Ir (Fm-3m), freestanding NW (wire axis ∥ [100], D = 0.65 nm), 9-atom repeat unit by PBEsol on rescaled r2SCAN geometries (remark: functionals differ widely on its moments; its moments gain little, and may vanish with more k-points) -> maximum atomic magnetic moment 0.00 μ_B
MoSi2 (I4/mmm), freestanding NW (wire axis ∥ [110], D = 0.82 nm), 18 atoms per unit cell, composition Mo6Si12 by DFT-r2SCAN (remark: magnetic here, unlike the bulk, perhaps spuriously; functionals differ widely on its moments; its moments gain little, and may vanish with more k-points) -> maximum atomic magnetic moment 0.30 μ_B, minimum local magnetic moment (negative if antiparallel to the largest) 0.00 μ_B, Σμ_i over all atoms in the 18-atom cell 1.04 μ_B
Al3Ti (I4/mmm), free-standing 0.65 nm diameter [100] nanowire, D022 structure, 8 atoms per repeat, as Al6Ti2 by RPBE on rescaled r2SCAN geometries -> maximum atomic magnetic moment 1.03 μ_B, minimum local magnetic moment (negative if antiparallel to the largest) -0.01 μ_B, Σμ_i over all atoms in the 8-atom cell 1.08 μ_B
TaP (I41md), freestanding 0.5-nm-thick (100)-oriented thin film, thickness of 3 atomic planes by PBEsol on rescaled r2SCAN geometries -> maximum atomic magnetic moment 0.19 μ_B, minimum local magnetic moment (negative if antiparallel to the largest) -0.01 μ_B, Σμ_i over all atoms in the 12-atom cell 0.44 μ_B
Rh (Fm-3m), freestanding 1.21-nm-thick (110)-oriented thin film, slab of 9 atomic layers, ordered O adlayer (9.8 atoms/nm²) on the top surface by DFT-r2SCAN (remark: magnetic here, unlike the bulk, perhaps spuriously; functionals differ widely on its moments; another spin state competes) -> maximum atomic magnetic moment 0.77 μ_B, minimum local magnetic moment (negative if antiparallel to the largest) -0.08 μ_B, Σμ_i over all atoms in the 10-atom cell 1.32 μ_B
RhAl (Pm-3m), free-standing 0.74 nm thick (100) film, 5 atomic layers, both faces Al-terminated by PBEsol on rescaled r2SCAN geometries (remark: functionals differ widely on its moments) -> maximum atomic magnetic moment 0.00 μ_B
Nb (Im-3m), free-standing 0.75 nm diameter [111] nanowire, 7 atoms per repeat by RPBE on rescaled r2SCAN geometries -> maximum atomic magnetic moment 0.24 μ_B, minimum local magnetic moment (negative if antiparallel to the largest) -0.07 μ_B, Σμ_i over all atoms in the 7-atom cell 1.37 μ_B
Co (P63/mmc), (0001) cleavage through a layer of substitutional Cd on Co sites, 1 Cd per 4 primitive in-plane unit cells (planar density 4.78 × 10¹⁴ cm⁻²), electrically neutral cell, fracture plane between layers initially 1.98 Å apart by DFT-PBEsol -> maximum atomic moment m_max at a rigid cleavage opening of 0.25 Å 1.68 μ_B, maximum atomic moment m_max at a rigid cleavage opening of 0.45 Å 1.71 μ_B, maximum atomic moment m_max at a rigid cleavage opening of 0.53 Å 1.72 μ_B, maximum atomic moment m_max at a rigid cleavage opening of 0.65 Å 1.74 μ_B, maximum atomic moment m_max at a rigid cleavage opening of 0.9 Å 1.76 μ_B, maximum atomic moment m_max at a rigid cleavage opening of 1.4 Å 1.77 μ_B
CoAl (Pm-3m), free-standing 0.4 nm thick (110) film, 2 atomic layers by r2SCAN on rescaled PBEsol geometries (remark: functionals differ widely on its moments) -> maximum atomic magnetic moment 1.33 μ_B, minimum local magnetic moment (negative if antiparallel to the largest) -0.03 μ_B, Σμ_i over all atoms in the 4-atom cell 2.60 μ_B
TiN (Fm-3m), freestanding NW (wire axis ∥ [111], D = 0.94 nm), 54 atoms per unit cell, composition Ti27N27 by DFT-r2SCAN (remark: magnetic here, unlike the bulk, perhaps spuriously; functionals differ widely on its moments) -> maximum atomic magnetic moment 0.46 μ_B, minimum local magnetic moment (negative if antiparallel to the largest) -0.05 μ_B, Σμ_i over all atoms in the 54-atom cell 5.01 μ_B
RuAl (Pm-3m), free-standing 0.63 nm thick (110) film, 3 atomic layers, with 7.9 Cl atoms/nm² adsorbed in an ordered layer on the top face by DFT-r2SCAN (remark: magnetic here, unlike the bulk, perhaps spuriously; functionals differ widely on its moments) -> maximum atomic magnetic moment 0.34 μ_B, minimum local magnetic moment (negative if antiparallel to the largest) -0.07 μ_B, Σμ_i over all atoms in the 7-atom cell 0.30 μ_B
Mo3Al (Pm-3n), freestanding 0.68-nm-thick (100)-oriented thin film, 5-atomic-layer film, mixed Al–Mo termination at each surface by DFT-r2SCAN (remark: magnetic here, unlike the bulk, perhaps spuriously; functionals differ widely on its moments) -> maximum atomic magnetic moment 0.12 μ_B, minimum local magnetic moment (negative if antiparallel to the largest) -0.12 μ_B, Σμ_i over all atoms in the 11-atom cell 0.00 μ_B